DFT results

| compound | case | method | remark | result |
|---|---|---|---|---|
| CH₃CHC(a) → CH₂CHC(a) + H(a) on the Mo(110) facet | - | r²SCAN+rVV10//rev-vdW-DF2 | not checked against measurements | reaction energy for separately adsorbed reactants and products -0.63 eV |
| Ru(0001) with 1.0 F/nm² on the terrace | etch step *RuOF2 + *F → RuOF3(g) (the Ru is an adatom, and takes F from the terrace), 1.01 nm^2 surface supercell | rev-vdW-DF2//r²SCAN+rVV10 | not checked against measurements; the open-shell product is less sure | reaction energy including product desorption 4.74 eV; energy of the desorbed gaseous product relative to its adsorbed state 4.22 eV; negative of the adsorption energy of the gaseous product in its most stable adsorbed form found 4.49 eV |
| β-Si₃N₄(0001) with surface group densities of 6.0 nm⁻² (OH) and 6.0 nm⁻² (NH) | reaction MoO2Br2 → MoO2Br2(HO)* (in which the surface's Si-O bond parts, with what it took from the surface in brackets), simulation cell cross-section 1.50 nm² | rev-vdW-DF2//r²SCAN+rVV10 | not checked against measurements; the slab has a lower form | energy of the adsorbed products relative to the separated reactants, with surface annealing -0.36 eV |
| amorphous HfO₂ with 6.7 OH/nm² | reaction [I]* + HfCp(NMe2)3 → NMe2* + [I]Hf(C5H5)(NMe2)2 (HfCp(NMe2)3 = (cyclopentadienyl)tris(dimethylamido)hafnium) at a full inhibitor layer of iodoethane (bound by EtI → C2H5* + I*; 1.7 per nm²), less one molecule per cell,, simulation cell cross-section 1.19 nm² | rev-vdW-DF2//r²SCAN+rVV10 | not checked against measurements; in the adsorbed product the ligand only bridges to the surface; one patch of a glass that a learned potential made | energy change of reaction from isolated reactants to adsorbed products 0.07 eV |
| bare tungsten(110) | reaction [C2H5O]* + Mo(NtBu)2(NMe2)2 → NMe2* + [C2H5O]Mo(NtBu)2(NMe2) (Mo(NtBu)2(NMe2)2 = bis(tert-butylimido)bis(dimethylamido)molybdenum) at a full inhibitor layer of ethanol (bound by EtOH → C2H5O* + ½ H2; 6.7 per nm²), less one molecule per cell,, simulation cell cross-section 1.48 nm² | r²SCAN+rVV10 | not checked against measurements; the reference layer relaxed to a lower form; the separated products may be too high | overall energy change of reaction from isolated reactants to isolated products 0.74 eV |
| Si(001)-(2×1) with all other surface sites capped by H | reaction Cl* + H* → HCl(g) (recombinative desorption) with one atom from each of two neighbouring top atoms that aren't dimerised (GeH-Cl and GeH-H), periodic surface cell, 2.36 nm² | RPBE//r²SCAN+rVV10 | not checked against measurements; the surface rearranged as it relaxed | ΔE_rxn (separated products) -0.01 eV; reaction energy ΔE before by-product desorption, products adsorbed 0.06 eV; energy needed to release the adsorbed product into the gas phase -0.08 eV |
| otherwise clean Si(001)-2×1, with its top three layers of Ge | reaction Cl* + H* → HCl(g) (recombinative desorption) at neighbouring atoms of two dimers in one row (Ge-Cl and Ge-H), periodic surface cell, 2.36 nm² | rev-vdW-DF2//r²SCAN+rVV10 | not checked against measurements; a state with two lone dangling bonds may have a lower, spin-polarized form | ΔE_rxn (separated products) 1.39 eV; reaction energy ΔE before by-product desorption, products adsorbed 1.04 eV; energy needed to release the adsorbed product into the gas phase 0.35 eV |
| BOC(CH₃)(CHC(CH₃)(O))* → acac* + B* on the Ir(211) surface | acac: acetylacetonate | RPBE//rev-vdW-DF2 | not checked against measurements | reaction energy for separately adsorbed reactants and products 0.11 eV |
| amorphous-phase Ta₂O₅ | reaction Ta-O + NH3 → Ta-NH2 + H-O of one molecule with one Ta-O bond, single 2.04 Å bond picked for low TS energy, attacked Ta 6-fold coordinated by O, leaving O 2-fold coordinated by Ta, bond angle at that O 110° | PBE0-D3(BJ) on r²SCAN+rVV10 geometries | the same calculation in r2SCAN+rVV10 missed its lab check on reaction energies; a learned potential made the glass; other bonds change too; the search is unsure in glasses with a metal; the attacked bond doesn't fully break | product-state energy with the free molecule plus empty glass as the zero of energy (negative = more stable) -0.05 eV |
| the reaction SiBr2Cl2* → SiBrCl2* + Br* on Si-terminated C49-TiSi2(021) (axes a < c < b) | - | r²SCAN+rVV10//rev-vdW-DF2 | not checked against measurements | reaction energy for separately adsorbed reactants and products -1.46 eV |
| amorphous Al₂O₃ with 7.2 OH/nm² | reaction BuNH2* → BuNH2 at a full inhibitor layer of butylamine (bound by BuNH2 + OH* → C4H10N* + H2O; 3.6 per nm²), simulation cell cross-section 1.11 nm² | HSE06-D3(BJ)//r²SCAN+rVV10 | r2SCAN+rVV10 missed its lab check on layers' densities and losses; one patch of a glass that a learned potential made; other bonds change too; the slab has a lower form | ΔE_rxn to the separated products 1.10 eV |
| adsorbate-free Cu(110) | etch step XeF2(g) → F (on 2 Cu) + XeF (on 2 Cu) (XeF2 breaking its Xe-F bond), 1.08 nm^2 surface supercell | r²SCAN+rVV10 | not checked against measurements | product energy with respect to the separated reactants -2.89 eV |
| splitting of surface-bound C₂H₄ into 2 surface-bound CH₂ fragments on silicon-terminated CoSi₂(111) | - | RPBE//rev-vdW-DF2 | not checked against measurements | reaction energy for separately adsorbed reactants and products 0.03 eV |
| cyclo[CCH(O)CHCHCHCH₂]* → cyclo[CCH(O)CHCHCHCH]* + H* on Rh(211) | - | r²SCAN+rVV10//rev-vdW-DF2 | not checked against measurements; the slab's lower magnetic state isn't used | reaction energy for separately adsorbed reactants and products -0.35 eV |
| bare TiN(100) | reaction [C2H3O2]* + TiCl4 → Cl* + [C2H3O2]TiCl3* at a full inhibitor layer of acetic acid (bound by AcOH → C2H3O2* + ½ H2; 5.6 per nm²), 1.78 nm² cell | optB88-vdW//r²SCAN+rVV10 | not checked against measurements | energy change of reaction from isolated reactants to adsorbed products -0.34 eV |
| amorphous SiO₂ with 4.1 OH/nm² | reaction O-[C4H12NSi]* + MoOCl4 → O-MoCl4(O[C4H12NSi])* at a full inhibitor layer of bis(dimethylamino)dimethylsilane (bound by SiMe2(NMe2)2 + H* → SiC4H12N* + C2H7N; 2.1 per nm²), simulation cell cross-section 1.45 nm² | rev-vdW-DF2//r²SCAN+rVV10 | not checked against measurements; one patch of a glass that a learned potential made; the slab has a lower form | energy change of reaction from isolated reactants to adsorbed products 0.08 eV |